Calculated properties

Calculations on Pt₇HfCa₂As₃ (space group I4̄m2) with DFT-r2SCAN yield a mean imaginary part of the interband dielectric function from 800 to 2500 nm of 28.

Calculations on ScSbTe (space group I4/mmm) with r2SCAN+rVV10 yield a mean imaginary part of the interband dielectric function from 800 to 2500 nm of 14.

Calculations on OsYPO (space group P4/nmm) with DFT-r2SCAN yield a mean imaginary part of the interband dielectric function from 800 to 2500 nm of 3.5.

Calculations on NiRu2Pt2 (space group I4/mmm) with DFT-r2SCAN yield a mean imaginary part of the interband dielectric function from 800 to 2500 nm of 84.

Calculations on AlCoMn₂ (space group P4mm) with DFT-r2SCAN yield a mean imaginary part of the interband dielectric function from 800 to 2500 nm of 21.

With DFT-r2SCAN, we obtain for SnNi₈Mg₃ (space group R3m) a mean imaginary part of the interband dielectric function from 800 to 2500 nm of 45.

With DFT-r2SCAN, we obtain for Ru₄NbZr₃ (space group Pmmm) a mean imaginary part of the interband dielectric function from 800 to 2500 nm of 37.

With DFT-r2SCAN, we obtain for GaPd₉Nb₂ (space group P4/mmm) a mean imaginary part of the interband dielectric function from 800 to 2500 nm of 37.